Calculated properties

[r2SCAN ΔSCF on r2SCAN+rVV10 geometries] clean monoclinic HfO₂(1̄11) slab, surface Hf atom (bonded to 6 O, and to F of the adsorbate; 0.9 Å below the adsorbate-free surface's top heavy atom; one of 2 alike) beside intact adsorbed octafluorocyclobutane, coverage 0.76 per nm² (remark: its lab check passed, but had no case like this; less sure for a transition metal in a compound): Hf 4f7/2 relative binding energy (substrate line set to zero) = -0.04 eV, Hf 4f7/2 BE shift from the substrate line (initial-state part only) = -0.19 eV, Hf 4f7/2 XPS shift due to final-state effects, measured from the substrate's own peak = 0.15 eV